orthorhombic In2SnMoO8 (space group Cmmm), neutral antisite Sn on the In sublattice, 24-atom simulation cell by TASK => total spin magnetic moment of the cell 1 μB, maximum spin magnetic moment on a single atom 0.749 μB
tetragonal Co2NiAg (space group P4/mmm), Zn on the Ni site, 1 out of 8 by vdW-DF2 (remark: doubtful) => total spin magnetic moment of the cell 29.37 μB
tetragonal Zr3GeO8 (space group I-42m), Sr on the Zr site (8-fold site), 1 out of 6 by r2SCAN+D3(BJ)-ATM => total spin magnetic moment of the cell 2 μB, maximum spin magnetic moment on a single atom 0.347 μB
NiSO4 (space group Cmcm), neutral O interstitial, 48-atom cell by DFT (r2SCAN) (remark: not the ground state) => total spin magnetic moment of the cell 16 μB, maximum spin magnetic moment on a single atom 1.728 μB
monoclinic PbCO2Cl (space group C2/m), B on the C site, 1 out of 8 by TM => total spin magnetic moment of the cell 1 μB, maximum spin magnetic moment on a single atom 0.159 μB
MnGeN2 (space group Pna21), Sb substituting for Ge, 1 in 8 by DFT-PBEsol => total spin magnetic moment of the cell 0.969 μB, maximum spin magnetic moment on a single atom 3.651 μB
scheelite ZrGeO4, vanadium on the Ge site, 1 out of 8 by DFT (r2SCAN) => total spin magnetic moment of the cell 1 μB, maximum spin magnetic moment on a single atom 0.796 μB
spinel ZnGa2O4 (space group Fd-3m), Re substituting for Ga, 6.25% Re by DFT (r2SCAN) => total spin magnetic moment of the cell 2.074 μB
cubic Ba2OsH6 (space group Fm-3m), neutral Os-site vacancy, 36-atom simulation cell by DFT-PBEsol => total spin magnetic moment of the cell 2 μB, maximum spin magnetic moment on a single atom 0.516 μB
rhombohedral SrPdBi2O6 (space group R3), Cu on the Pd site, 1 out of 4 by DFT-PBEsol => total spin magnetic moment of the cell 3 μB, maximum spin magnetic moment on a single atom 0.846 μB
orthorhombic Y3TaO7 (space group Cmcm), Hf on the Y site (8-fold site), 1 out of 12 by r2SCAN+D3(BJ)-ATM => total spin magnetic moment of the cell 1 μB, maximum spin magnetic moment on a single atom 0.364 μB
Mg2TiO4 (space group P4122), Fe substituting for Ti, 1 in 4 by DFT (r2SCAN) => total spin magnetic moment of the cell 2 μB, maximum spin magnetic moment on a single atom 1.876 μB
triclinic Cs2Ag2ZrS3Se (space group P1), neutral antisite Zr on the Ag sublattice (site 2 of 2), 36-atom simulation cell by DFT (LDA) => total spin magnetic moment of the cell 0.988 μB, maximum spin magnetic moment on a single atom 0.447 μB
double perovskite Ca2AlNbO6, neutral Nb-site vacancy, 40-atom simulation cell by r2SCAN+rVV10 => total spin magnetic moment of the cell 5 μB, maximum spin magnetic moment on a single atom 0.662 μB
monoclinic TiSi2C3 (space group Cm), neutral C-site vacancy (site 2 of 6), 48-atom simulation cell by DFT-PBEsol => total spin magnetic moment of the cell 1.997 μB, maximum spin magnetic moment on a single atom 0.359 μB
Cs2K2HgAs2 (space group R-3m), neutral Hg-on-As antisite, 28-atom cell by DFT (LDA) (remark: doubtful) => total spin magnetic moment of the cell 0.280 μB, maximum spin magnetic moment on a single atom 0.017 μB
monoclinic RaCuB2O5 (space group C2), Fe on the Cu site, 1 out of 6 by DFT (r2SCAN) => total spin magnetic moment of the cell 9 μB, maximum spin magnetic moment on a single atom 3.529 μB
orthorhombic Sc3In2GaN6 (space group Amm2), neutral Sc-site vacancy (site 3 of 3), 24-atom simulation cell by DFT-PBEsol (remark: doubtful: the moment doesn't fit the electron count, so bands are partly filled on this k-mesh) => total spin magnetic moment of the cell 0.733 μB, maximum spin magnetic moment on a single atom 0.161 μB
double perovskite MgLa2PtO6, Cu on the Mg site, 1 out of 4 by DFT-PBEsol => total spin magnetic moment of the cell 1 μB, maximum spin magnetic moment on a single atom 0.531 μB
CrPO5 (space group Cc), Mo substituting for Cr, 1 in 4 by DFT-PBEsol => total spin magnetic moment of the cell 4 μB, maximum spin magnetic moment on a single atom 1.313 μB
rhombohedral PtNi3O6 (space group R3), neutral interstitial Cu atom, 40-atom simulation cell by BLYP+U (remark: doubtful: the moment doesn't fit the electron count, so bands are partly filled on this k-mesh) => total spin magnetic moment of the cell 2.744 μB, maximum spin magnetic moment on a single atom 1.698 μB
LiSnBr3, neutral Li vacancy in a sheet, 20-atom cell by r2SCAN+D3(BJ) => total spin magnetic moment of the cell 0.965 μB, maximum spin magnetic moment on a single atom 0.231 μB
β-Gd2Mo3O12 (space group P-421m), vanadium on the Mo site (site 1 of 2), 1 out of 6 by DFT-PBEsol => total spin magnetic moment of the cell 27 μB, maximum spin magnetic moment on a single atom 6.849 μB
orthorhombic Ca3NbN3 (space group Cmcm), O on the N site (6-fold site), 1 out of 12 by DFT (LDA) (remark: doubtful) => total spin magnetic moment of the cell 0.001 μB, maximum spin magnetic moment on a single atom 0.000 μB
tetragonal Cs2TeI4 (space group I4/mmm), neutral I-site vacancy, 28-atom simulation cell by r2SCAN+D3(BJ)-ATM => total spin magnetic moment of the cell 1 μB, maximum spin magnetic moment on a single atom 0.463 μB
tetragonal Cs2PdHgBr6 (space group I4/mmm), S on the Br site (next to 1 Pd), 1 out of 24 by WC => total spin magnetic moment of the cell 1 μB, maximum spin magnetic moment on a single atom 0.758 μB
tetragonal RhCoNiAl (space group I-4m2), neutral antisite Ni on the Al sublattice, 32-atom simulation cell by DFT (r2SCAN) (remark: doubtful) => total spin magnetic moment of the cell 24.15 μB
weberite Sr2Sb2O7, neutral Sb-site vacancy (site 1 of 2), 44-atom simulation cell by vdW-DF-C09 => total spin magnetic moment of the cell 5 μB, maximum spin magnetic moment on a single atom 0.925 μB
NbWSe2Te2 (space group P3m1), V substituting for Nb (next to 3 Se and 3 Te), 25% V by rev-vdW-DF2 (remark: doubtful) => total spin magnetic moment of the cell 1.121 μB
Ca5VO6 (space group C2/m), S substituting for O (site 1 of 2), 1 in 24 by BEEF-vdW (remark: not the ground state) => total spin magnetic moment of the cell 12 μB, maximum spin magnetic moment on a single atom 2.548 μB
monoclinic Fe2P2O7 (space group P21/c), neutral interstitial Cu atom, 44-atom simulation cell by DFT-PBEsol => total spin magnetic moment of the cell 31 μB, maximum spin magnetic moment on a single atom 3.464 μB
WN2 (space group Fd-3m), V substituting for W, 12.5% V by DFT (r2SCAN) (remark: doubtful) => total spin magnetic moment of the cell 0.185 μB, maximum spin magnetic moment on a single atom 0.027 μB